Computed values

Q: What does PBEsol give for RuPt8(110) (space group I4/mmm) (5.9 Å thick film)?
A: The mean density of states in a window of roughly ±0.2 eV centred on E_F is 1.634 states/eV per atom.

Q: What does MGGAC give for the (101) surface of Pt5Zn4Ga (space group P4/mmm) (8.4 Å film) (remark: doubtful: the cells may differ in a second way, such as a distortion that only some of them made, so their differences needn't come from the stated change)?
A: The mean density of states in a window of roughly ±0.2 eV centred on E_F is 0.274 states/eV per atom.

Q: What does r2SCAN+rVV10 give for Ti6CoCu5(010) (space group Cmm2) (19.4 Å thick film)?
A: The mean density of states in a window of roughly ±0.2 eV centred on E_F is 0.657 states/eV per atom.

Q: What does PBEsol give for VNi2Zn(110) (space group P4/mmm) (3.6 Å thick film)?
A: The mean density of states in a window of roughly ±0.2 eV centred on E_F is 1.117 states/eV per atom.